According to r2SCAN meta-GGA, trigonal Sc$_{2}$LiC (P3m1) has a volume of 19 Å³/atom.
According to r2SCAN meta-GGA, the (100) surface plane of orthorhombic BiSn$_{2}$Pt$_{3}$Hf$_{2}$Lu (Cmc2$_{1}$) has a surface energy of 1.3 J/m2.